DFT results

DFT (PBEsol) gives rhombohedral CaNiF$_{6}$ (R$\bar{3}$, rhombohedral) (+2.4% biaxial strain in the (11-20) plane) an onset of strong absorption (10 per μm) of 2.574 eV, a reflectance at 589 nm of 10.87 %, a refractive index at 589 nm of 1.975, an extinction coefficient at 589 nm of 0.108, a refractive index at 193 nm of 0.719 and an extinction coefficient at 193 nm of 0.015.
r2SCAN meta-GGA predicts that PbN3Br (P21/m) (on the lattice of PbN3Cl) has an onset of strong absorption (10 per μm) of 3.332 eV, a reflectance at 589 nm of 20.64 %, a refractive index at 589 nm of 2.665, an extinction coefficient at 589 nm of 0.000, a refractive index at 193 nm of 1.804 and an extinction coefficient at 193 nm of 1.825.
DFT (PBEsol) gives orthorhombic CuSbS$_{2}$ (Pnma, orthorhombic) (at 3 GPa) an onset of strong absorption (10 per μm) of 1.420 eV, a reflectance at 589 nm of 50.55 %, a refractive index at 589 nm of 4.679, an extinction coefficient at 589 nm of 2.365, a refractive index at 193 nm of 1.567 and an extinction coefficient at 193 nm of 2.097.
B3PW91 gives Sb2STe2 (P2/m) (+1% uniaxial strain along [010]) an onset of strong absorption (10 per μm) of 1.453 eV, a reflectance at 589 nm of 60.36 %, a refractive index at 589 nm of 6.290, an extinction coefficient at 589 nm of 3.214, a refractive index at 193 nm of 1.019 and an extinction coefficient at 193 nm of 1.827.
r2SCAN+D3(BJ) gives CN2OS2 (P212121) an onset of strong absorption (10 per μm) of 2.725 eV, a reflectance at 589 nm of 15.65 %, a refractive index at 589 nm of 2.309, an extinction coefficient at 589 nm of 0.000, a refractive index at 193 nm of 1.462 and an extinction coefficient at 193 nm of 0.993.
Measurements on unstrained SiO2 (quartz, P3121) find a refractive index of 1.553 (at 589.3 nm, 293 K). HLE17 predicts that alpha-quartz SiO$_{2}$ (+2.4% shear strain between [11-20] and [0001]) has an onset of strong absorption (10 per μm) of 8.911 eV, a reflectance at 589 nm of 3.633 %, a refractive index at 589 nm of 1.471, an extinction coefficient at 589 nm of 0.000, a refractive index at 193 nm of 1.573 and an extinction coefficient at 193 nm of 0.000.
DFT (PBEsol) predicts that tetragonal Tl$_{4}$CdHgSi$_{2}$Te$_{8}$ (P$\bar{4}$2m, tetragonal) has an onset of strong absorption (10 per μm) of 1.379 eV, a reflectance at 589 nm of 43.85 %, a refractive index at 589 nm of 4.493, a refractive index at 193 nm of 1.042 and an extinction coefficient at 193 nm of 2.229.
Experiment gives unstrained SnS2 (P-3m1) a refractive index of 2.16 (at 589 nm, least principal value). r2SCAN+D3(BJ) predicts that 4H-SnS$_{2}$ (-2% uniaxial strain along [11-20]) has an onset of strong absorption (10 per μm) of 2.857 eV, a reflectance at 589 nm of 25.26 %, a refractive index at 589 nm of 3.021, an extinction coefficient at 589 nm of 0.022, a refractive index at 193 nm of 2.560 and an extinction coefficient at 193 nm of 2.409.
HSE06 hybrid DFT gives orthorhombic ordered Si$_{0.5}$Ge$_{0.375}$Sn$_{0.125}$ (Cmm2, orthorhombic) an onset of strong absorption (10 per μm) of 2.227 eV, a reflectance at 589 nm of 39.89 %, a refractive index at 589 nm of 4.408, a refractive index at 193 nm of 1.117 and an extinction coefficient at 193 nm of 2.848.
HSE06 hybrid DFT gives trigonal Cs$_{6}$OTe$_{2}$ (P$\bar{3}$m1, trigonal) (at 0.5 GPa) an onset of strong absorption (10 per μm) of 3.345 eV, a reflectance at 589 nm of 13.29 %, a refractive index at 589 nm of 2.147, an extinction coefficient at 589 nm of 0.000, a refractive index at 193 nm of 1.349 and an extinction coefficient at 193 nm of 1.066.
r2SCAN+D3(BJ) gives CuAu-type In$_{0.5}$Ga$_{0.5}$As an onset of strong absorption (10 per μm) of 1.841 eV, a reflectance at 589 nm of 39.78 %, a refractive index at 589 nm of 4.157, an extinction coefficient at 589 nm of 1.008, a refractive index at 193 nm of 1.223 and an extinction coefficient at 193 nm of 2.569.
DFT (PBEsol) gives monoclinic In$_{3}$GaAl$_{2}$As$_{6}$ (Cm, monoclinic) (+1.2% biaxial strain in the (001) plane) an onset of strong absorption (10 per μm) of 1.691 eV, a reflectance at 589 nm of 43.68 %, a refractive index at 589 nm of 4.347, an extinction coefficient at 589 nm of 1.511, a refractive index at 193 nm of 0.974 and an extinction coefficient at 193 nm of 2.390.
DFT (PBEsol) predicts that tetragonal LaBi$_{2}$O$_{4}$Cl (P4/mmm, tetragonal) (+1% biaxial strain in the (001) plane) has an onset of strong absorption (10 per μm) of 3.352 eV, a reflectance at 589 nm of 21.26 %, a refractive index at 589 nm of 2.708, an extinction coefficient at 589 nm of 0.084, a refractive index at 193 nm of 1.760 and an extinction coefficient at 193 nm of 1.919.
DFT (PBEsol) gives orthorhombic RbScGaF$_{7}$ (Amm2, orthorhombic) an onset of strong absorption (10 per μm) of 6.347 eV, a reflectance at 589 nm of 5.407 %, a refractive index at 589 nm of 1.606, an extinction coefficient at 589 nm of 0.000, a refractive index at 193 nm of 1.938 and an extinction coefficient at 193 nm of 0.168.
M05 predicts that ScSiIO6 (P312) has an onset of strong absorption (10 per μm) of 3.918 eV, a reflectance at 589 nm of 18.45 %, a refractive index at 589 nm of 2.506, an extinction coefficient at 589 nm of 0.000, a refractive index at 193 nm of 2.629 and an extinction coefficient at 193 nm of 1.025.
r2SCAN+rVV10 gives orthorhombic SrPbGeSe$_{4}$ (Ama2, orthorhombic) (+3.6% shear strain between [100] and [010]) an onset of strong absorption (10 per μm) of 2.384 eV, a reflectance at 589 nm of 30.97 %, a refractive index at 589 nm of 3.503, an extinction coefficient at 589 nm of 0.145, a refractive index at 193 nm of 1.799 and an extinction coefficient at 193 nm of 2.009.
rev-vdW-DF2 gives orthorhombic Lu$_{2}$S$_{3}$ (Pnma, orthorhombic) an onset of strong absorption (10 per μm) of 2.185 eV, a reflectance at 589 nm of 29.84 %, a refractive index at 589 nm of 3.345, a refractive index at 193 nm of 2.274 and an extinction coefficient at 193 nm of 2.356.
r2SCAN meta-GGA predicts that monoclinic Ca$_{2}$ZrPbO$_{6}$ (P2$_{1}$/c, monoclinic) has an onset of strong absorption (10 per μm) of 3.436 eV, a reflectance at 589 nm of 14.78 %, a refractive index at 589 nm of 2.249, an extinction coefficient at 589 nm of 0.000, a refractive index at 193 nm of 2.464 and an extinction coefficient at 193 nm of 1.237.
r2SCANh gives rhombohedral Ag$_{3}$GeF$_{7}$ (R3m, rhombohedral) (on the lattice of Ag3TiF7) an onset of strong absorption (10 per μm) of 4.072 eV, a reflectance at 589 nm of 7.294 %, a refractive index at 589 nm of 1.740, an extinction coefficient at 589 nm of 0.000, a refractive index at 193 nm of 1.572 and an extinction coefficient at 193 nm of 0.310.
r2SCAN meta-GGA gives CsRbSn2O3 (R-3m) an onset of strong absorption (10 per μm) of 2.913 eV, a reflectance at 589 nm of 15.22 %, a refractive index at 589 nm of 2.252, an extinction coefficient at 589 nm of 0.222, a refractive index at 193 nm of 1.512 and an extinction coefficient at 193 nm of 0.605.
HSE06 hybrid DFT gives orthorhombic BeCd$_{3}$TeS$_{3}$ (Amm2, orthorhombic) (on the lattice of BeHg3TeS3) an onset of strong absorption (10 per μm) of 3.649 eV, a reflectance at 589 nm of 18.61 %, a refractive index at 589 nm of 2.517, an extinction coefficient at 589 nm of 0.028, a refractive index at 193 nm of 2.635 and an extinction coefficient at 193 nm of 1.529.
Experiment gives CO2 (cubic) a refractive index of 1.4 (at 589 nm, solid CO2). HSE06+D3(BJ) predicts that orthorhombic CO$_{2}$ (Cmce, orthorhombic) has an onset of strong absorption (10 per μm) of 9.735 eV, a reflectance at 589 nm of 3.885 %, a refractive index at 589 nm of 1.491, an extinction coefficient at 589 nm of 0.000, a refractive index at 193 nm of 1.619 and an extinction coefficient at 193 nm of 0.000.
r2SCAN meta-GGA gives 2H-YCuO2 (P63/mmc) (-3% biaxial strain in the (0001) plane) an onset of strong absorption (10 per μm) of 3.177 eV, a reflectance at 589 nm of 15.94 %, a refractive index at 589 nm of 2.329, an extinction coefficient at 589 nm of 0.000, a refractive index at 193 nm of 2.144 and an extinction coefficient at 193 nm of 0.742.
HSE06 hybrid DFT gives trigonal BaPb$_{2}$Te$_{3}$ (P$\bar{3}$m1, trigonal) (-1% biaxial strain in the (0001) plane) an onset of strong absorption (10 per μm) of 2.434 eV, a reflectance at 589 nm of 37.54 %, a refractive index at 589 nm of 4.162, an extinction coefficient at 589 nm of 0.078, a refractive index at 193 nm of 0.934 and an extinction coefficient at 193 nm of 1.369.